Simulation summary

r2SCAN ΔSCF on r2SCAN+rVV10 geometries run on gaseous tris(methylcyclopentadienyl)scandium (Sc(MeCp)3), Sc atom (bonded to 15 C), isolated molecule (remark: its lab check passed, but lacked some of these elements; its calibration, in a metal, may not carry over; less sure for a transition metal in a compound) finished: core-level Sc 2p3/2 binding energy (from the vacuum level, calibrated to one measured line) = 405.38 eV